Calculated properties

We ran HSE06 + Boltzmann transport with a constant mean free path on hcp Tl (relaxed using the r2SCAN functional) (remark: not checked against measurements) and found that its three-axis average of the transverse orbital MR at a field-mean free path product of 100 T nm is 1.4 %, its three-axis average of the transverse orbital MR at a field-mean free path product of 1000 T nm is 30 %, its longitudinal orbital magnetoresistance Δρ/ρ at Bℓ = 100 T nm, averaged over three axes is 0.64 % and its longitudinal orbital magnetoresistance Δρ/ρ at Bℓ = 1000 T nm, averaged over three axes is 12 %.
When the reaction SiH2Cl2(g) → SiH2Cl* + Cl* (dissociative adsorption) at the two atoms of one dimer (bare Si and bare Si) on otherwise H-covered Si(001)-2×1, with one P atom in the nearest like top site that isn't bonded to the site (no H on P, 2.36 nm² cell) is calculated with rev-vdW-DF2//r²SCAN+rVV10 (remark: r2SCAN+rVV10 missed its lab check on barriers), the E$_a$ from the adsorbed state is 0.09 eV, the TS energy vs. separated reactants is -0.32 eV, the E$_a$,rev is 1.93 eV and the maximum uphill energy along the reaction pathway, from any state to any later one is 0.09 eV.
When the reaction Ti(N(CH3)2)2* → Ti(CH3NCH2)(N(CH3)2)* + H* on Al-terminated Al3Ti(110) is calculated with harmonic transition-state theory on r²SCAN+rVV10//rev-vdW-DF2 (remark: the same calculation in rev-vdW-DF2 missed its lab check on barriers; may include the slab's own magnetism; the barrier may be too low, as DFT didn't follow the whole path), the log10 of the forward rate coefficient in s⁻¹ at 200 °C is 7.0, the log10 of the forward rate coefficient in s⁻¹ at 300 °C is 7.9 and the log10 of the forward rate coefficient in s⁻¹ at 400 °C is 8.6.
When an O atom (neighbours Ga at 1.90 Å (which has 4 O), Ga at 1.90 Å (4 O), Ga at 1.92 Å (3 O); 2.55 Å from the defect) at an O vacancy (charge +1; the missing O was bonded to 1 In, 1 Ga and 1 Zn; nearest metals Ga at 1.9 Å, Zn at 2.3 Å, In at 2.5 Å, Ga at 3.2 Å and Zn at 3.2 Å) in a-InGaZnO (In:Ga:Zn = 1:2:1) is calculated with HSE06 on r²SCAN geometries (remark: a learned potential made the glass; this form is never the stable one in HSE06), the s-like net spin within the atom's PAW radius is 0.012 electrons and the p-projected spin density integrated over the atomic PAW sphere is 0.046 electrons.
When substitutional germanium on the silicon site (Ge$_{\mathrm{Si}}$) in β-Si$_3$N$_4$ (spin-polarized, total moment 1 μB at charge state -1 and 0 μB at charge state -2) is calculated with DD-r²SCAN (remark: one charge is never the lowest (negative U); it has rearranged away from the named sites; one vibration describes it poorly; such values missed their lab check), the Huang–Rhys S of the final charge state -1 after a vertical transition at the geometry of charge state -2 is 44, the effective phonon energy ħΩ in charge state -1, along the -1/-2 configuration coordinate is 37 meV, the Huang–Rhys S of the final charge state -2 after a vertical transition at the geometry of charge state -1 is 100, the effective phonon energy ħΩ in charge state -2, along the -1/-2 configuration coordinate is 27 meV and the luminescence band width at 0 K for capture of a hole by the defect with charge -2 is 0.49 eV.
We ran r²SCAN-D4//ωB97X-D3(BJ) on the gas-phase proton-transfer reaction BCl₃ + (CH₃)₂NNH₂ → BCl₂NHN(CH₃)₂ + HCl and found that its enthalpy change of the reaction at 298 K is -54.3 kJ/mol.
When ZrO$_2$ in the monoclinic P21/c phase with cation-site fractions of 6.25% Al and 3.12% Ge and a compensating O-site vacancy fraction of 1.56% (no applied stress, one SQS realization with cell contents Zr$_{29}$Al$_2$GeO$_{63}$) is calculated with r²SCAN+rVV10 (remark: not checked against measurements), the polycrystalline bulk modulus in the Hill approximation is 205 GPa and the arithmetic mean of the Voigt and Reuss shear moduli is 84 GPa.
We ran scalar-relativistic r²SCAN on a free pair of neutral neon and cadmium atoms (ΔE = E$_{pair}$ − ΣE_atom, lowest electronic state identified) (remark: not checked against measurements) and found that its interatomic potential at 1.8 Å is 2.924 eV, its interatomic potential at 2 Å is 1.419 eV, its interatomic potential at 2.2 Å is 0.716 eV, its interatomic potential at 2.4 Å is 0.369 eV, its interatomic potential at 2.6 Å is 0.189 eV and its interatomic potential at 2.8 Å is 0.094 eV.
When Rh$_2$Sb [Pnma, no. 62] (r²SCAN meta-GGA geometry, axes labelled c, a, b from longest to shortest) is calculated with r²SCAN + SOC + Boltzmann transport with a constant mean free path (remark: the same calculation in r2SCAN missed its lab check), the effective carrier density derived from the magnitude of the averaged Hall coefficient at 295 K is 1.38 ×10²² cm⁻³ and the Hall mobility per nm of mean free path at 295 K is 2.00 cm²/Vs.
We ran DFT-HSE06 on O-vacancy defect near the interface between HfO$_2$ and Si(001) (Si(001)/a-HfO$_2$, lower interface (#2), 3.2 Å into the HfO$_2$, bonded to 3 Hf) (remark: one site in one model; this method missed its lab check) and found that its vertical trap level E$_T$ − E$_V$(Si) for charge 0 → +1 is 0.16 eV, its reorganization energy in the final charge state, q = 0 → +1 is 0.90 eV and its ΔQ (+1/0) is 4.4 amu^½ Å.
We ran PBEsol on rescaled r²SCAN geometries on a free-standing 0.94 nm diameter [111] nanowire of TiN [Fm$\bar{3}$m, no. 225] (54 atoms/cell, cell formula Ti$_{27}$N$_{27}$) (remark: not checked against measurements) and found that its per-atom excess energy E$_{exc}$ vs. bulk (0 K) is 0.786 eV/atom and its excess energy per unit nominal surface area at 0 K is 3.17 J/m².
We ran r²SCAN+rVV10 on a free-standing (110) film of 3 cation layers cut from monoclinic (P21/c) ZrO2 (bare) (remark: not checked against measurements) and found that its specific surface energy (mean of both faces) is 2.01 J/m², its energy with respect to the bulk monoclinic (P21/c) phase is 1610.6 meV per cation and its abs. face-to-face vacuum-level offset is 0.10 eV.